First-principles data

HSE06 on r²SCAN geometries gives H interstitial at the Ga core of the perfect 60° dislocation in gallium(III) arsenide (GaAs) in F$\bar{4}$3m (Burgers vector 1/2⟨110⟩, line along ⟨110⟩, glide plane (111), core structure: glide set, with a 5/7 ring and a single period, one defect per 16.0 Å of line) (remark: the same calculation in r2SCAN missed its lab check in Si; includes the potential of a charged line, which depends on the cell) a binding energy to the dislocation (positive = attractive) at a Fermi level 0.17 eV above the VBM of 0.63 eV and a binding energy to the dislocation (positive = attractive) at a Fermi level 1.08 eV above the VBM of 1.67 eV.
harmonic transition-state theory on RPBE//rev-vdW-DF2 gives the reaction IrH(PF3)4* → Ir(PF3)4* + H* on Ir(111) precovered with 5.0 O per nm² (1.61 nm² cell) (remark: the saddle is mainly another motion than the bond's breaking; the reactant is unbound in this method, so this means little) a lg(k$_{fwd}$/s⁻¹) at 200 °C of -11.6, a lg(k$_{fwd}$/s⁻¹) at 300 °C of -7.6 and a lg(k$_{fwd}$/s⁻¹) at 400 °C of -4.8.
HSE06-D3(BJ)//r²SCAN+rVV10 predicts that the reaction Cu* + Cl* + CH3OH(g) → Cu vacancy + Cu(OCH3)(g) + HCl(g) at a top Cu atom (originally bonded to 3 Cl) on CuCl(110) (1.60 nm^2 surface supercell) (remark: r2SCAN+rVV10 missed its lab check on which materials etch; the whole slab distorted, so it may not be the real surface) has an overall reaction energy, normalised to the number of atoms removed of 4.40 eV.
PBE0-D3(BJ)//ωB97X-D3(BJ) gives the protonolysis reaction RuF5(g) + HBr(g) → RuBrF4(g) + HF(g) (remark: the same calculation in ωB97M-V missed its lab check on transition metals' reaction enthalpies) an enthalpy of reaction at 298 K of -89.7 kJ/mol.
rev-vdW-DF2 with HSE06 band edges gives a Gd substitutional on Al in ordered AlSb$_{0.5}$As$_{0.5}$ in P$\bar{4}$m2 (atomically ordered alloy, each species in equilibrium with its pure elemental phase) (remark: the guest's 4f shell is frozen; not checked against measurements) a defect formation energy at mid-gap of 0.07 eV and an energetically most favorable charge state, Fermi level halfway between VBM and CBM of 0.00 e.
HSE06 ΔSCF on r²SCAN+rVV10 geometries gives a C atom (bonded to 3 H and Si; one of 3 alike) of intact adsorbed SiMe3F on hydroxyl-covered monoclinic HfO$_{2}$($\bar{1}$11) with OH densities of 2.3 nm⁻² (terminal) and 2.3 nm⁻² (bridging) (surface coverage 0.76 nm⁻²) (remark: not checked against measurements; at best metastable, as a reacted form is lower) a core-level C 1s binding-energy shift (relative to C bonded to 3 H and Si in gaseous SiMe3F) of -0.08 eV.
HSE06 hybrid DFT gives interstitial H near the interface of SiO2 on Si0.5Ge0.5(001) strained to Si (0.6 Å into the amorphous SiO2 from interface 1, bonded to 2 Si at charge +1, bonded to 1 Si at charge -1) (remark: one site in one model; a metastable level; its rebonding leaves an atom further out short of a bond; this method missed its lab check) an E(0/-1) − E$_{V}$, with E$_{V}$ of amorphous SiO$_{2}$ of 4.11 eV and an E$_{C}$ − E$_{t}$ (0/-1, a-SiO$_{2}$) of 3.36 eV.
HSE06 hybrid DFT predicts that interstitial Fe in ferroelectric LiNbO3 in R3c (remark: a lower state may be missing; a less sure level; less sure for a partly filled d or f shell; the host's gap is unsure; the guest may have taken a host atom's site; this method missed its lab check) has a (2+/3+) triple donor level above the valence band of 3.15 eV, a (2+/3+) triple donor level below the conduction band of 1.98 eV, a (+/2+) double donor level above the valence band of 4.45 eV and a (+/2+) double donor level below the conduction band of 0.68 eV.
r²SCAN+rVV10 predicts that Ca/Ge co-doped zinc-blende AlN (25% Ca and 25% Ge, as fractions of cation sites) (stress-free, Al$_{24}$Ca$_{12}$Ge$_{12}$N$_{48}$ SQS supercell, one configuration) has a volume/cation of 24.22 Å³.
r²SCAN+rVV10 gives Y- and V-codoped o-ZrO$_{2}$ (Pca2₁), Y at 6.25% and V at 6.25% of the cation sublattice (fully relaxed, one Zr$_{28}$Y$_{2}$V$_{2}$O$_{64}$ special quasirandom structure (SQS), single-domain, x_1 along the long axis and x_3 along P, with P referenced to fluorite) (remark: functionals disagree widely) a clamped-ion piezoelectric constant e33 of 0.58 C m⁻² and an internal-relaxation part of the piezoelectric stress coefficient e33 of -3.56 C m⁻².
HSE06 hybrid DFT gives a pair made of a Si substitutional on Ga and a Be substitutional on Ga in monoclinic gallium(III) oxide (charge +1, spin 1/2, on the Ga site with 4 O at a mean 1.84 Å and the Ga site with 4 O at a mean 1.84 Å, about Cs symmetry, nucleus: Ga with 4 O at 1.83 to 1.89 Å, 4.37 Å from the atom with the most spin) a ⁶⁹Ga nuclear quadrupole coupling eQV_zz/h of 20.1 MHz, an EFG asymmetry parameter η of 0.51 and a net unpaired spin inside the atomic Voronoi polyhedron of 0.000 electrons.
HSE06 ΔSCF on r²SCAN+rVV10 geometries gives a surface Ti atom (bonded to 4 O, and to S of the adsorbate; 1.5 Å below the adsorbate-free surface's top heavy atom) beside the adsorbed product of the step OH* + H2S → SH* + H2O on OH-terminated anatase TiO$_{2}$(001) (4.7 terminal OH nm⁻²) (surface coverage 0.78 nm⁻²) (remark: its lab check passed, but had no case like this; the real surface's full reconstruction is left out; its calibration, in a metal, may not carry over; the product may have lower forms; less sure for a transition metal in a compound) a Ti 2p3/2 BE (vs. E$_{vac}$ of the adsorbate-free surface, one-point calibration to experiment) of 463.16 eV.
HSE06 hybrid DFT predicts that a near-interface Si vacancy in Si$_{2}$N$_{2}$O/Si(001) (site bonded to 2 N + 2 Si, 0.9 Å into Si from interface 1) (remark: one site in one model; a nearby site is lower; a lower state of another sort isn't counted; includes a wider rearrangement of the stack; the carrier is trapped on other atoms nearby; its rebonding leaves an atom further out short of a bond; this method missed its lab check) has an unrelaxed charge transition level (+1 → 0, initial-state geometry) with respect to the valence band top of Si of 0.63 eV, a relaxation energy after the vertical transition from charge +1 to 0 of 0.20 eV, an unrelaxed charge transition level (0 → +1, initial-state geometry) with respect to the valence band top of Si of 0.24 eV, a relaxation energy after the vertical transition from charge 0 to +1 of 0.18 eV and a mass-weighted displacement ΔQ between charge states +1 and 0 of 1.6 amu^½ Å.
ωB97M-V//ωB97X-D3(BJ) predicts that the gas-phase protolysis Pt(MeCp)(CH3)3 + HBr → Pt(MeCp)(CH3)2Br + CH4 (remark: this method missed its lab check on activation energies) has a relative enthalpy ΔH of the singlet TS in step 1 of 2 at 298 K (separated reactants as zero) of 87.7 kJ/mol.
rev-vdW-DF2 gives the reaction Ru(cymene)(tmm)* → Ru(cyclo[C(CH(CH3)2)CHCHC(CH2)CHCH])(tmm)* + H* on Ru(0001) precovered with 1.9 tmm per nm² (1.59 nm² cell, cymene: p-cymene, tmm: trimethylenemethane) (remark: this method missed its lab check on clean surfaces' barriers; the barrier may be too high, as the path starts above the reactants' lowest state; any barrier to entering the layer is left out) a TS energy vs. gas-phase reactant of -0.29 eV.
r²SCAN+rVV10 gives vacancy-compensated K-doped Pca2₁ HfO$_{2}$, K on 6.25% of cation sites and vacancies on 4.69% of O sites (fully relaxed, one Hf$_{30}$K$_{2}$O$_{61}$ special quasirandom structure (SQS), single-domain, x_1 along the long axis and x_3 along P, with P referenced to fluorite) (remark: not checked against measurements; the polar phase is strongly distorted) a stiffness tensor element c$_{44}$ of 75 GPa, a stiffness tensor element c$_{55}$ of 78 GPa and a stiffness tensor element c$_{66}$ of 87 GPa.
transition-state theory on r²SCAN+rVV10 gives the reaction SiH2Cl2 → SiH2Cl* + Cl* (dissociative adsorption) on bare Ge(100), with buckled dimers (p(2×2)) (1.28 nm² cell) (remark: this method missed its lab check on barriers; a barrierless path may exist) a log10 of the rate constant in s⁻¹ from the adsorbed state at 300 °C of 9.4 and a log10 of the rate constant in s⁻¹ from the adsorbed state at 400 °C of 9.7.
r2SCAN meta-GGA predicts that interstitial Si in amorphous Ru$_{80}$P$_{20}$ (geometry-optimized from the largest cavities, site average) (remark: a learned potential made the glass) has a Bader charge of Si at rest of 0.97 e, a V$_{Bader}$(Si) at the energy minimum of 9.0 Å³, a m_Si at the local minimum of 0 μ_B and a minimum interatomic distance to Si at its resting site of 2.33 Å.
LAK ΔSCF on r²SCAN geometries gives an O atom (of a hydroxyl; neighbours Zn at 2.02 Å (which has 5 O), In at 2.17 Å (6 O), Zn at 2.18 Å (5 O); H at 0.981 Å; 0.98 Å from the defect) at interstitial H (charge +1; as a hydroxyl; nearest metals Zn at 2.4 Å, Ga at 2.4 Å, In at 2.4 Å, Zn at 2.6 Å and In at 2.7 Å) in amorphous In-Ga-Zn-O (In:Ga:Zn = 2:1:3) (remark: a learned potential made the glass; includes a lasting rearrangement of the glass; without the cell's charged background, about 0.2 eV higher per unit of positive charge) a ΔBE(O 1s) relative to the O mean in the defect-free film of 1.49 eV.
HSE06-D3(BJ)//r²SCAN+rVV10 gives the etch step (*Si)3SiBr + HCl(g) → (*Si)2SiBrCl + *SiH (HCl breaking the Si-Si back bond) on Si(111) surface with each topmost Si atom bonded to one Br atom (supercell cross-section 1.15 nm²) (remark: r2SCAN+rVV10 missed its lab check on barriers) an E$_{act}$ (adsorbed reactants → TS) of 3.70 eV, a TS energy relative to isolated reactants of 3.51 eV, an energy barrier for the reverse reaction of 1.58 eV and an effective activation energy E$_{a}$,eff (greatest rise from any state to any later state) of 3.70 eV.
r²SCAN-D4/SMD//B3LYP-D4 gives the aqueous cleavage of the Si-C bond of SiF3-CH2SiH3 (a cluster model of SiC or SiCO) by water (helped by ethylenediamine) (3 additional explicit H₂O, etchant at 1 mol L⁻¹, associative reaction path) (remark: this method missed its lab check) a product-complex free energy at 25 °C, referenced to the free reactants of -121.8 kJ/mol.
r2SCAN meta-GGA predicts that vacancy-mediated Zn diffusion in Ni$_{2}$Al$_{3}$ in P$\bar{3}$m1 (substitutional on the Ni site, paired with V_Ni) (remark: not checked against measurements; an upper bound; activation energies built on it missed their lab check) has a migration barrier within the (001) plane of 2.96 eV, an upper bound on the 3D migration barrier of 2.99 eV and an E$_{saddle}$,max (solute hops) − E$_{min}$ (solute–vacancy pair) of 1.69 eV.
LAK on r²SCAN geometries gives an O atom (bonded to 3 Ga and 1 Zn; 2.83 Å from the defect) at an O vacancy with one H 2.1 Å away (charge -1; as H on metal; the missing O was bonded to 3 Ga; the metals nearest to the vacant site are Ga at 1.5 Å, Ga at 1.7 Å, Ga at 2.5 Å, Ga at 3.5 Å and Zn at 3.5 Å) in amorphous Ga-Zn oxide (Ga:Zn = 5:1) (remark: such values missed their lab check; a learned potential made the glass; metals trap two of the electrons) a ¹⁷O QCC (C_Q) of 3.26 MHz.
a collision-limit estimate on PBE0-D3(BJ) predicts that the gas-phase reaction HfCpF3 → HfCpF2 + F (remark: not checked against measurements) has a log10 of an upper bound on the high-pressure rate constant in s⁻¹ at 200 °C of -52.4, a log10 of an upper bound on the high-pressure rate constant in s⁻¹ at 300 °C of -40.3 and a log10 of an upper bound on the high-pressure rate constant in s⁻¹ at 400 °C of -31.8.
r2SCAN meta-GGA gives the recoil ejection of Zn from the surface of adsorbate-free ZnO(10$\bar{1}$0) (wurtzite) (kick 50° from the outward normal at a random open azimuth to the Zn atom with 3 Zn-O bonds to the surface, 0.34 Å below the highest atom, 1.34 nm² cell at 0 K) a pre-kick mean Zn-O bond length to the surface of 1.90 Å, a pre-recoil Bader charge Q$_{B}$ of the Zn that receives the kick of 1.22 e and an avg. Bader charge (bonded O neighbors, pre-kick) of -1.24 e.
optB88-vdW//rev-vdW-DF2 gives the reaction Me-amd* + HI* → HMe-amd* + I* on Co(0001) (HMe-amd: N,N'-dimethylacetamidine, Me-amd: N,N'-dimethylacetamidinate) (remark: not checked against measurements) a ΔE of reaction with adsorbates at infinite separation of -1.62 eV.
HSE06-D3(BJ) on r²SCAN+rVV10 geometries gives ZrSSe(S-Zr-Se)/SnSe$_{2}$ in AbC AbC stacking, ZrSSe on top and its atoms listed from the bottom (registry given bottom first, anions in caps, strained to a shared lattice constant a) (remark: not checked against measurements) a change in electrostatic potential from the bottom vacuum to the top vacuum of -49.2 mV.
r2SCAN meta-GGA predicts that a Ni substitutional on Pd in palladium silicide (Pd$_{2}$Si) in P$\bar{6}$2m (energetically preferred site among the inequivalent ones) has a Bader charge on Ni of -0.16 e, a local magnetic moment on Ni of 0 μ_B, a trace of the relaxation volume tensor of -4.5 Å³, a shortest nickel-silicon distance of 2.34 Å and a shortest nickel-palladium distance of 2.75 Å.
HSE06 on r²SCAN geometries gives an O atom (bonded to 1 Ga and 2 Zn; to 4 Zn without the defect; 2.45 Å from the defect) at interstitial H (charge -1; as a hydroxyl; nearest metals Ga at 2.4 Å, Ga at 2.5 Å, Zn at 2.8 Å, Ga at 2.8 Å and Zn at 3.3 Å) in non-crystalline Ga-Zn oxide of metal composition Ga:Zn = 1:2 (remark: such values missed their lab check; a learned potential made the glass; it may ionize in a larger cell; metals trap two of the electrons, and in HSE06 such forms are almost never as stable as charge +1; includes a lasting rearrangement of the glass) a ¹⁷O QCC (C_Q) of 2.39 MHz.
r²SCAN+rVV10//rev-vdW-DF2 predicts that SiH$_{2}$Cl$_{2}$* → SiHCl$_{2}$* + H* on Si-terminated CoSi$_{2}$(111) with 4.0 Cp nm⁻² preadsorbed (cell cross-section 1.49 nm^2) (remark: the same calculation in rev-vdW-DF2 missed its lab check on clean surfaces' barriers; the layer has a lower arrangement that the search missed; the layer rearranges into a higher form than its reference, and a lower one may exist) has an intrinsic activation energy of the surface step, from the adsorbed reactant of 1.11 eV and a TS energy vs. gas-phase reactant of 0.67 eV.
binary-encounter-Bethe (BEB) theory on Hartree-Fock orbitals with an ωB97M-V threshold gives gaseous SeO2Cl2 (name: dichlorodioxoselenium) (remark: this method missed its lab check) a peak value of the total electron ionisation cross-section Q$_{ion}$ of 10.6 Å².
r2SCAN meta-GGA predicts that an O atom (bonded to 1 Ga and 2 Zn; 3.04 Å from the defect) at an O vacancy with one H 3.8 Å away (charge -1; as H on metal; the missing O was bonded to 3 Ga; the metals nearest to the vacant site are Ga at 1.4 Å, In at 2.1 Å, Zn at 2.4 Å, Ga at 3.3 Å and Ga at 3.4 Å) in amorphous In-Ga-Zn-O (In:Ga:Zn = 1:3:2) (remark: not checked against measurements; a learned potential made the glass; metals trap two of the electrons, and in HSE06 such forms are almost never as stable as charge +1; without the cell's charged background, about 0.2 eV higher per unit of positive charge; with the core hole its sign may differ) has an O 1s BE shift (initial state only) vs. mean O BE of the defect-free film of -0.45 eV and a change in the atom's initial-state O 1s binding energy on introducing the defect of 0.02 eV.